Relaxed structures from a DFT study of interstitial N at the C core of the Frank partial of vacancy type in SiC (P63mc)

They can include metastable forms and reference structures, such as a clean host or a free molecule. Learned potentials proposed many of the starting structures, and made any amorphous part.

The defect in the dipole's cell (C360NSi360, net moment 1 μB), relaxed in r2SCAN:
721
Lattice="15.9459 -19.0004 0.0069 16.0182 19.0004 0.1043 0 0 12.3107" pbc="T T T"
Si 19.474 -8.431 0.047
C 14.201 -6.49 0.046
C 10.736 -3.744 0.039
C 21.253 -8.994 0.05
C 19.484 -6.546 0.066
Si 15.988 -5.931 0.061
Si 21.239 -5.862 0.069
C 16.039 -4.061 0.091
C 21.257 -3.999 0.086
Si 17.806 -3.437 0.096
Si 12.579 -3.343 0.079
C 17.889 -1.567 0.126
C 12.772 -1.519 0.122
Si 16.155 -0.938 0.133
Si 21.364 -0.906 0.127
C 9.026 2.949 0.075
C 14.301 3.409 0.14
C 19.495 3.42 0.132
Si 10.768 3.791 0.125
Si 21.256 3.98 0.126
Si 16.043 4.056 0.132
C 10.702 5.63 0.1
Si 7.114 5.761 0.057
C 21.28 5.847 0.099
C 16.015 5.929 0.11
Si 12.472 6.389 0.105
Si 17.777 6.567 0.104
C 7.127 7.661 0.06
C 12.473 8.261 0.089
C 17.769 8.46 0.086
Si 10.663 8.689 0.08
Si 15.995 9.077 0.086
C 10.664 10.566 0.064
Si 11.077 -0.899 0.198
C 11.136 0.898 0.233
C 16.137 0.927 0.161
C 21.264 0.918 0.235
Si 9.378 1.172 0.206
Si 14.411 1.549 0.173
Si 19.542 1.547 0.178
Si 6.239 0.316 1.218
Si 4.434 -2.331 1.439
C 4.445 -0.363 1.368
Si 0.768 0.323 1.444
C 25.278 0.463 1.428
C 16.775 -16.754 1.484
C 18.615 -14.2 1.527
C 13.234 -14.036 1.512
Si 15.029 -13.488 1.522
Si 20.399 -13.51 1.55
C 15.044 -11.57 1.547
C 9.733 -11.099 1.525
Si 13.287 -10.824 1.541
C 7.948 -8.389 1.51
Si 11.518 -8.154 1.543
C 6.176 -5.666 1.491
Si 7.987 -5.216 1.484
C 8.045 -3.254 1.459
C 2.613 -2.909 1.461
Si 27.185 0.528 1.523
C 6.315 2.311 1.488
Si 2.648 2.88 1.481
C 20.401 -11.585 1.574
Si 18.606 -10.993 1.563
C 18.6 -9.096 1.58
C 13.269 -8.932 1.557
C 23.925 -8.744 1.6
Si 16.832 -8.456 1.576
Si 22.119 -8.301 1.594
C 16.848 -6.568 1.598
C 22.119 -6.436 1.606
C 11.525 -6.271 1.56
Si 18.615 -5.935 1.607
Si 13.346 -5.836 1.588
Si 23.867 -5.706 1.601
C 18.653 -4.065 1.63
C 13.406 -3.985 1.627
C 23.846 -3.889 1.6
Si 15.196 -3.42 1.636
Si 20.405 -3.401 1.631
Si 9.923 -3.07 1.597
Si 25.495 -2.966 1.597
C 29.107 -2.935 1.581
Si 24.23 -1.087 1.56
C 30.887 -0.308 1.56
C 27.369 2.522 1.581
Si 29.183 3.026 1.591
Si 8.055 3.327 1.619
Si 23.882 3.791 1.586
C 8.027 5.228 1.608
C 23.936 5.645 1.599
C 13.377 5.845 1.649
C 18.644 5.93 1.646
Si 25.755 5.999 1.613
Si 9.783 6.113 1.634
Si 15.134 6.537 1.646
Si 20.422 6.501 1.636
C 9.798 7.989 1.621
Si 7.982 8.383 1.601
C 15.126 8.423 1.628
C 20.419 8.387 1.622
Si 23.996 8.717 1.616
Si 13.334 8.948 1.625
Si 18.657 9.069 1.622
C 13.32 10.844 1.608
C 18.638 10.967 1.606
Si 11.51 11.304 1.602
Si 22.209 11.411 1.609
Si 16.855 11.627 1.606
C 11.495 13.216 1.593
C 16.834 13.55 1.59
Si 13.213 14.09 1.588
Si 18.627 14.161 1.587
Si 14.963 16.753 1.57
C 15.302 -1.557 1.675
C 20.499 -1.545 1.662
N 10.408 -1.44 1.692
Si 13.581 -0.925 1.694
Si 18.745 -0.936 1.67
C 13.589 0.922 1.726
C 18.695 0.927 1.711
Si 16.968 1.56 1.7
C 11.684 3.33 1.685
C 16.9 3.437 1.674
C 22.096 3.356 1.667
Si 13.425 3.995 1.676
Si 18.65 4.051 1.669
C 8.774 0.593 1.814
Si 11.864 1.519 1.764
Si 22.184 1.499 1.805
C 7.917 -0.126 2.372
C 6.852 -0.707 2.914
Si 24.47 1.267 2.927
C 14.039 -16.693 3.022
Si 15.863 -16.098 3.028
Si 8.849 -7.858 3.049
C 8.836 -5.955 3.036
Si 5.278 -4.996 3.025
C 5.28 -3.078 2.997
Si 7.097 -2.649 2.987
C 1.693 -0.331 2.976
Si 3.514 0.305 2.952
C 3.568 2.236 3.016
Si 5.373 2.925 3.036
C 15.912 -14.173 3.057
Si 17.707 -13.554 3.069
Si 12.381 -13.299 3.055
C 17.718 -11.636 3.096
C 12.386 -11.383 3.076
Si 15.942 -10.969 3.09
Si 21.263 -10.879 3.121
Si 10.638 -10.574 3.067
C 15.938 -9.074 3.109
C 21.253 -8.995 3.128
C 10.603 -8.679 3.077
Si 14.181 -8.368 3.102
Si 19.474 -8.432 3.124
Si 24.799 -8.035 3.14
C 14.201 -6.49 3.125
C 19.484 -6.547 3.143
C 24.801 -6.168 3.139
Si 15.988 -5.931 3.14
Si 21.239 -5.862 3.147
Si 10.671 -5.596 3.11
Si 26.52 -5.261 3.138
Si 22.996 -3.31 3.139
C 26.493 -3.335 3.134
Si 28.155 -2.329 3.117
C 23.161 -1.419 3.122
C 28.068 -0.272 3.077
Si 29.95 0.353 3.099
C 24.704 3.097 3.109
Si 26.542 3.321 3.126
C 5.377 4.877 3.083
C 26.604 5.249 3.149
Si 7.112 5.757 3.139
Si 23.079 6.322 3.147
C 7.127 7.659 3.138
C 10.664 10.565 3.142
C 21.302 10.843 3.147
C 15.973 10.978 3.149
Si 14.173 11.553 3.145
Si 19.527 11.566 3.146
C 14.143 13.492 3.13
C 19.503 13.477 3.13
Si 15.92 14.182 3.128
C 15.893 16.112 3.112
Si 17.707 16.742 3.103
C 16.039 -4.062 3.171
C 21.258 -4 3.163
C 10.722 -3.741 3.167
Si 17.805 -3.437 3.174
Si 12.567 -3.343 3.177
C 17.886 -1.566 3.206
Si 11.013 -0.912 3.237
Si 16.152 -0.937 3.218
Si 21.364 -0.906 3.205
C 16.134 0.928 3.242
C 9.012 2.957 3.217
C 14.3 3.408 3.218
C 19.495 3.42 3.21
Si 10.757 3.787 3.218
Si 21.257 3.979 3.204
Si 16.042 4.055 3.21
C 10.699 5.628 3.183
C 21.279 5.847 3.177
C 16.014 5.929 3.188
Si 12.469 6.387 3.185
Si 17.777 6.567 3.183
C 23.078 8.201 3.153
C 12.472 8.26 3.167
C 17.77 8.46 3.165
Si 10.662 8.688 3.159
Si 21.323 8.948 3.157
Si 15.994 9.075 3.165
C 12.729 -1.516 3.255
C 11.057 0.883 3.309
C 21.265 0.918 3.313
Si 14.407 1.547 3.256
Si 19.543 1.547 3.256
Si 9.287 1.166 3.514
Si 6.153 0.242 4.445
C 7.981 -3.351 4.527
C 2.599 -2.919 4.543
Si 4.41 -2.338 4.531
C 4.382 -0.374 4.498
Si 0.764 0.322 4.529
C 25.279 0.463 4.505
C 16.773 -16.755 4.564
C 18.613 -14.199 4.605
C 13.234 -14.037 4.589
Si 15.028 -13.488 4.6
Si 20.398 -13.511 4.63
C 15.044 -11.57 4.624
C 9.733 -11.1 4.603
Si 18.606 -10.994 4.641
Si 13.287 -10.825 4.619
C 13.269 -8.932 4.635
C 7.945 -8.391 4.588
Si 11.518 -8.156 4.624
C 11.528 -6.276 4.644
C 6.155 -5.691 4.569
Si 7.964 -5.258 4.565
Si 24.231 -1.087 4.637
C 30.885 -0.309 4.64
Si 27.186 0.528 4.601
C 6.313 2.28 4.564
Si 2.645 2.88 4.564
Si 14.961 16.752 4.65
C 20.401 -11.585 4.652
C 18.6 -9.096 4.657
C 23.925 -8.745 4.677
Si 16.832 -8.457 4.654
Si 22.119 -8.301 4.671
C 16.849 -6.569 4.676
C 22.12 -6.437 4.683
Si 18.615 -5.935 4.685
Si 13.348 -5.838 4.668
Si 23.867 -5.706 4.679
C 18.654 -4.065 4.708
C 13.41 -3.989 4.709
C 23.847 -3.889 4.678
Si 15.197 -3.421 4.716
Si 20.405 -3.401 4.708
Si 9.809 -3.032 4.679
Si 25.495 -2.966 4.675
C 29.106 -2.936 4.659
C 20.499 -1.544 4.74
Si 18.745 -0.935 4.748
C 27.369 2.521 4.658
Si 29.183 3.025 4.669
Si 8.023 3.339 4.721
C 22.097 3.356 4.745
Si 23.882 3.791 4.664
Si 18.65 4.052 4.746
C 8.014 5.237 4.698
C 23.936 5.645 4.677
C 13.374 5.838 4.727
C 18.644 5.93 4.724
Si 25.755 5.998 4.69
Si 9.777 6.108 4.716
Si 15.132 6.535 4.724
Si 20.422 6.501 4.714
C 9.797 7.986 4.701
Si 7.981 8.381 4.681
C 15.124 8.421 4.707
C 20.419 8.387 4.7
Si 23.996 8.715 4.694
Si 13.332 8.945 4.704
Si 18.657 9.068 4.703
C 13.319 10.842 4.687
C 18.638 10.966 4.691
Si 11.51 11.303 4.68
Si 22.198 11.399 4.689
Si 16.853 11.625 4.686
C 11.494 13.215 4.671
C 16.83 13.546 4.671
Si 13.213 14.089 4.667
Si 18.621 14.155 4.667
C 15.298 -1.558 4.758
C 9.938 -1.187 4.806
Si 13.576 -0.923 4.782
C 13.579 0.921 4.803
C 18.695 0.927 4.789
Si 11.845 1.489 4.848
Si 16.968 1.561 4.778
C 11.685 3.306 4.757
C 16.9 3.438 4.751
Si 13.421 3.987 4.754
Si 22.186 1.5 4.882
C 8.758 -0.068 5.07
C 7.272 -0.546 5.689
Si 7.167 -2.519 6.01
Si 3.498 0.302 6.049
Si 24.471 1.267 6.004
C 14.038 -16.692 6.1
Si 15.862 -16.098 6.108
C 15.911 -14.172 6.135
Si 17.706 -13.553 6.148
Si 12.381 -13.299 6.133
Si 10.638 -10.575 6.146
Si 8.849 -7.86 6.129
C 8.835 -5.959 6.113
Si 5.306 -4.961 6.101
C 5.333 -3.008 6.069
C 1.681 -0.33 6.068
C 3.566 2.236 6.097
Si 5.378 2.919 6.12
C 17.717 -11.636 6.173
C 12.386 -11.384 6.154
Si 15.942 -10.969 6.168
Si 21.262 -10.878 6.199
C 15.938 -9.075 6.186
C 21.253 -8.994 6.206
C 10.602 -8.681 6.155
Si 14.182 -8.369 6.18
Si 19.474 -8.432 6.202
Si 24.799 -8.036 6.218
C 14.203 -6.491 6.203
C 19.485 -6.547 6.22
C 24.801 -6.168 6.217
Si 15.99 -5.932 6.218
Si 21.24 -5.862 6.224
Si 10.665 -5.578 6.176
Si 26.52 -5.261 6.216
C 16.041 -4.062 6.248
C 21.259 -4 6.24
C 10.707 -3.707 6.218
Si 12.556 -3.341 6.246
Si 22.997 -3.31 6.216
C 26.493 -3.335 6.212
Si 28.155 -2.329 6.195
C 23.162 -1.419 6.199
C 28.067 -0.272 6.156
Si 29.949 0.353 6.179
C 24.704 3.097 6.187
Si 26.542 3.321 6.204
C 5.375 4.875 6.162
C 26.604 5.248 6.227
Si 7.108 5.761 6.223
Si 23.079 6.322 6.225
C 7.124 7.662 6.219
C 23.079 8.201 6.232
C 12.469 8.253 6.245
C 17.769 8.46 6.245
Si 10.662 8.686 6.237
Si 21.323 8.947 6.238
Si 15.994 9.075 6.243
C 10.664 10.564 6.22
C 21.302 10.84 6.23
C 15.973 10.978 6.228
Si 14.173 11.552 6.223
Si 19.536 11.577 6.225
C 14.143 13.491 6.209
C 19.522 13.501 6.208
Si 15.92 14.183 6.207
C 15.891 16.111 6.192
Si 17.704 16.743 6.187
Si 17.806 -3.437 6.252
C 17.886 -1.566 6.284
C 12.694 -1.514 6.314
Si 10.981 -0.883 6.345
Si 16.151 -0.936 6.294
Si 21.367 -0.906 6.282
C 16.13 0.929 6.317
Si 14.4 1.549 6.332
Si 19.545 1.548 6.332
C 8.983 2.86 6.264
C 14.3 3.408 6.295
C 19.496 3.421 6.287
Si 10.739 3.742 6.288
Si 21.257 3.98 6.281
Si 16.042 4.055 6.287
C 10.69 5.6 6.257
C 21.28 5.847 6.255
C 16.014 5.929 6.266
Si 12.462 6.376 6.261
Si 17.777 6.567 6.261
C 11.038 0.908 6.407
C 21.268 0.918 6.39
Si 9.217 1.015 6.527
Si 6.337 0.251 7.412
C 4.479 -0.353 7.529
C 16.773 -16.753 7.643
C 6.164 -5.677 7.644
Si 7.97 -5.231 7.632
C 7.997 -3.318 7.582
C 2.621 -2.903 7.618
Si 4.445 -2.307 7.599
Si 0.763 0.323 7.611
C 25.278 0.463 7.583
C 6.341 2.293 7.642
Si 2.648 2.883 7.643
C 18.612 -14.197 7.684
C 13.234 -14.036 7.667
Si 15.028 -13.487 7.677
Si 20.397 -13.511 7.707
C 15.043 -11.569 7.702
C 20.4 -11.585 7.729
C 9.732 -11.1 7.681
Si 18.605 -10.993 7.719
Si 13.286 -10.824 7.696
C 18.6 -9.096 7.735
C 13.268 -8.931 7.712
Si 16.832 -8.457 7.731
C 7.946 -8.389 7.667
Si 22.119 -8.301 7.749
Si 11.516 -8.15 7.698
C 11.523 -6.265 7.714
Si 13.346 -5.835 7.742
C 29.106 -2.935 7.738
Si 24.231 -1.087 7.715
C 30.883 -0.307 7.722
Si 27.185 0.528 7.679
C 27.368 2.522 7.736
Si 29.182 3.026 7.747
Si 23.882 3.791 7.742
C 11.495 13.216 7.749
C 16.838 13.553 7.748
Si 13.213 14.09 7.745
Si 18.633 14.169 7.744
Si 14.962 16.754 7.729
C 23.926 -8.744 7.755
C 16.85 -6.57 7.753
C 22.12 -6.437 7.761
Si 18.616 -5.936 7.762
Si 23.867 -5.706 7.756
C 18.656 -4.066 7.784
C 13.404 -3.985 7.78
C 23.847 -3.889 7.756
Si 15.194 -3.42 7.789
Si 20.407 -3.402 7.785
Si 9.82 -3.016 7.763
Si 25.495 -2.966 7.753
C 15.286 -1.555 7.827
C 20.503 -1.545 7.815
Si 13.56 -0.919 7.849
Si 18.75 -0.935 7.822
Si 8.034 3.314 7.778
C 11.683 3.314 7.836
C 16.902 3.439 7.827
C 22.097 3.356 7.823
Si 13.418 3.989 7.829
Si 18.652 4.052 7.823
C 8.026 5.221 7.766
C 23.936 5.644 7.755
C 13.374 5.84 7.804
C 18.645 5.93 7.802
Si 25.755 5.998 7.768
Si 9.779 6.099 7.789
Si 15.131 6.535 7.801
Si 20.422 6.501 7.793
C 9.798 7.981 7.776
Si 7.983 8.382 7.757
C 15.124 8.421 7.785
C 20.419 8.387 7.779
Si 23.995 8.717 7.773
Si 13.331 8.943 7.781
Si 18.658 9.072 7.78
C 13.319 10.841 7.764
C 18.641 10.973 7.767
Si 11.511 11.303 7.758
Si 22.202 11.408 7.766
Si 16.857 11.63 7.763
C 9.955 -1.182 7.934
C 13.573 0.924 7.877
C 18.699 0.927 7.863
Si 11.835 1.499 7.924
Si 16.972 1.562 7.85
Si 22.185 1.5 7.96
C 8.768 -0.076 8.183
C 7.287 -0.558 8.77
C 5.345 -3.001 9.144
Si 7.18 -2.512 9.076
C 1.713 -0.323 9.133
Si 3.555 0.31 9.1
Si 24.47 1.268 9.082
C 14.038 -16.691 9.178
Si 15.862 -16.096 9.185
C 15.911 -14.171 9.213
Si 17.706 -13.552 9.225
Si 12.381 -13.298 9.21
C 12.386 -11.383 9.231
Si 15.942 -10.969 9.246
Si 10.637 -10.573 9.222
C 10.601 -8.679 9.23
Si 8.849 -7.852 9.204
C 8.836 -5.947 9.187
Si 5.311 -4.951 9.177
C 28.066 -0.271 9.234
C 3.581 2.242 9.17
Si 5.395 2.921 9.191
C 5.379 4.879 9.236
C 17.717 -11.635 9.251
Si 21.262 -10.877 9.275
C 15.938 -9.074 9.263
C 21.253 -8.993 9.283
Si 14.182 -8.369 9.256
Si 19.474 -8.431 9.279
Si 24.799 -8.035 9.296
C 14.203 -6.491 9.277
C 19.484 -6.546 9.299
C 24.801 -6.168 9.295
Si 15.99 -5.932 9.292
Si 21.239 -5.862 9.302
Si 10.667 -5.575 9.253
Si 26.52 -5.26 9.294
C 16.043 -4.063 9.32
C 21.258 -4 9.318
C 10.715 -3.705 9.297
Si 17.808 -3.437 9.326
Si 12.562 -3.339 9.322
Si 22.996 -3.31 9.294
C 26.493 -3.335 9.29
Si 28.154 -2.328 9.273
C 23.161 -1.419 9.277
Si 29.948 0.354 9.257
C 8.993 2.869 9.336
C 24.704 3.097 9.265
Si 26.542 3.321 9.282
C 26.604 5.249 9.305
C 10.693 5.604 9.336
Si 7.112 5.763 9.289
C 21.28 5.847 9.333
C 16.016 5.93 9.342
Si 23.079 6.323 9.303
Si 12.465 6.378 9.339
Si 17.778 6.569 9.338
C 7.126 7.663 9.291
C 23.079 8.203 9.31
C 12.47 8.254 9.323
C 17.77 8.462 9.321
Si 10.662 8.687 9.312
Si 21.324 8.951 9.315
Si 15.995 9.077 9.32
C 10.664 10.565 9.297
C 21.305 10.846 9.306
C 15.974 10.981 9.305
Si 14.175 11.554 9.3
Si 19.539 11.583 9.302
C 14.146 13.494 9.286
C 19.528 13.506 9.286
Si 15.925 14.187 9.284
C 15.901 16.116 9.268
Si 17.721 16.751 9.26
C 17.892 -1.567 9.354
C 12.705 -1.512 9.392
Si 10.995 -0.876 9.45
Si 16.16 -0.936 9.36
Si 21.365 -0.906 9.36
C 16.141 0.929 9.386
Si 19.543 1.547 9.41
Si 14.415 1.552 9.397
C 14.304 3.411 9.368
C 19.495 3.42 9.365
Si 10.745 3.749 9.365
Si 21.257 3.98 9.359
Si 16.044 4.057 9.362
C 11.054 0.915 9.496
C 21.266 0.918 9.468
Si 9.235 1.031 9.593
Si 6.354 0.248 10.477
C 4.493 -0.351 10.604
C 16.776 -16.752 10.717
C 13.234 -14.036 10.745
C 7.947 -8.385 10.743
C 6.167 -5.672 10.722
Si 7.973 -5.224 10.71
C 8.003 -3.31 10.664
C 2.629 -2.9 10.696
Si 4.456 -2.304 10.673
Si 0.773 0.325 10.677
C 25.277 0.464 10.661
C 6.352 2.304 10.722
Si 2.651 2.883 10.713
C 18.615 -14.197 10.76
Si 15.028 -13.487 10.755
Si 20.399 -13.508 10.78
C 15.043 -11.569 10.78
C 20.401 -11.583 10.806
C 9.733 -11.098 10.758
Si 18.606 -10.992 10.796
Si 13.287 -10.824 10.774
C 18.599 -9.095 10.813
C 13.27 -8.932 10.789
C 23.925 -8.744 10.833
Si 16.831 -8.456 10.809
Si 22.119 -8.301 10.827
Si 11.519 -8.155 10.772
C 16.848 -6.568 10.83
C 22.119 -6.436 10.839
C 11.529 -6.276 10.784
Si 18.615 -5.935 10.839
Si 13.35 -5.839 10.816
Si 23.867 -5.705 10.834
C 13.415 -3.991 10.85
C 23.846 -3.889 10.834
Si 9.827 -3.018 10.844
Si 25.495 -2.966 10.831
C 29.108 -2.934 10.814
Si 24.23 -1.087 10.794
C 30.889 -0.306 10.794
Si 27.184 0.529 10.757
C 27.368 2.522 10.814
Si 29.182 3.026 10.825
Si 8.041 3.348 10.836
Si 23.882 3.791 10.82
C 8.024 5.241 10.836
C 23.936 5.645 10.833
Si 25.755 5.999 10.846
Si 7.982 8.383 10.833
Si 23.996 8.72 10.85
C 13.319 10.843 10.84
C 18.643 10.975 10.844
Si 11.511 11.304 10.835
Si 22.204 11.413 10.843
Si 16.858 11.632 10.84
C 11.495 13.216 10.826
C 16.841 13.555 10.825
Si 13.214 14.091 10.821
Si 18.638 14.172 10.821
Si 14.964 16.755 10.804
C 18.653 -4.065 10.862
Si 15.202 -3.421 10.862
Si 20.405 -3.401 10.863
C 15.317 -1.559 10.893
C 20.5 -1.545 10.894
Si 13.604 -0.919 10.908
Si 18.746 -0.936 10.9
C 13.612 0.925 10.941
C 18.696 0.927 10.942
Si 16.969 1.56 10.929
C 11.697 3.321 10.914
C 16.9 3.438 10.905
C 22.096 3.356 10.901
Si 13.429 3.994 10.905
Si 18.65 4.052 10.901
C 13.379 5.844 10.881
C 18.645 5.93 10.879
Si 9.781 6.112 10.863
Si 15.135 6.538 10.878
Si 20.422 6.502 10.87
C 9.798 7.988 10.852
C 15.125 8.423 10.861
C 20.42 8.389 10.856
Si 13.333 8.946 10.857
Si 18.659 9.074 10.857
C 9.966 -1.179 11.047
Si 11.89 1.506 10.984
Si 22.184 1.5 11.039
C 8.778 -0.065 11.281
C 7.291 -0.539 11.875
C 5.354 -2.997 12.227
Si 7.193 -2.498 12.165
C 1.703 -0.326 12.205
Si 3.533 0.308 12.161
Si 24.469 1.268 12.16
C 3.576 2.24 12.243
C 14.039 -16.692 12.254
Si 15.864 -16.097 12.26
C 15.912 -14.172 12.29
Si 17.708 -13.553 12.302
Si 12.381 -13.298 12.288
C 17.718 -11.636 12.329
C 12.386 -11.382 12.309
Si 15.942 -10.969 12.323
Si 10.638 -10.572 12.3
C 15.938 -9.074 12.341
C 10.603 -8.677 12.308
Si 14.181 -8.368 12.334
Si 8.849 -7.852 12.283
C 8.837 -5.944 12.266
Si 10.677 -5.595 12.319
Si 5.316 -4.949 12.254
Si 28.155 -2.329 12.349
C 28.068 -0.271 12.31
Si 29.951 0.354 12.331
Si 5.383 2.934 12.258
C 24.704 3.097 12.342
C 5.379 4.883 12.312
C 15.898 16.115 12.344
Si 17.715 16.747 12.333
Si 21.263 -10.878 12.353
Si 24.799 -8.035 12.373
C 24.801 -6.168 12.372
Si 26.52 -5.26 12.371
Si 22.996 -3.31 12.372
C 26.493 -3.335 12.367
C 23.16 -1.419 12.355
Si 26.542 3.321 12.36
C 26.604 5.249 12.382
Si 23.079 6.323 12.38
C 23.079 8.203 12.386
Si 21.324 8.951 12.392
C 21.306 10.848 12.384
C 15.973 10.98 12.38
Si 14.174 11.554 12.376
Si 19.539 11.582 12.38
C 14.145 13.494 12.362
C 19.531 13.507 12.365
Si 15.923 14.186 12.36
